At the r²SCAN+rVV10 level, Sc$_{4}$C$_{3}$(100) (I$\bar{4}$3d) shows an electron work function of 2.67 eV. At the r2SCAN level, Au$_{5}$Ag$_{3}$ (Cmmm) shows a mean atomic volume of 17.4 Å^3/atom. At the r2SCAN level, Fe$_{2}$Lu$_{3}$Si$_{3}$ (Cmcm) shows a compression modulus of 103 GPa. According to r2SCAN, antiperovskite InSc$_{3}$N(210) has an electron work function of 3.33 eV. At the r2SCAN level, AlMn$_{2}$Si(213) (I4/mmm) shows a surface energy per unit area of 1.67 J/m2. At the r2SCAN level, Sc$_{2}$KF$_{7}$ (Cmmm) shows a magnetic moment per atom of 0.00 Bohr magnetons per atom. According to r²SCAN+rVV10, AlSiO$_{4}$H (P2$_{1}$/c) has a compression modulus of 170 GPa. At the r2SCAN level, the (20-21) surface of HfNiAl (P-62m) (no spin) shows a surface energy per unit area of 2.24 J/m2. According to r2SCAN, Li5ScCl8 (Cmmm) (metal: Li) has a lower limit of the electrochemical stability window vs. Li of 1.02 V, a first-step Li uptake capacity of 52 mAh/g, a V$_{ox}$ vs. Li of 4.14 V and a theoretical Li capacity of the first oxidation plateau of 369 mAh/g. According to r2SCAN, Bi2Ru2O7 (Fd-3m) has a volumetric mass density of 8.82 g/cm^3, a decomposition energy (negative if stable) of 8 meV per atom, an atomisation energy per atom of 4.59 eV per atom and a density of states at the Fermi level of 0.24 per eV per atom. At the r2SCAN level, Sc$_{4}$SiS$_{2}$(130) (Cmcm) shows a surface energy per unit area of 0.95 J/m2. At the r2SCAN level, Ag$_{4}$LiF$_{5}$ (P3m1) shows a ΔE$_{f}$ of -1.50 eV per atom.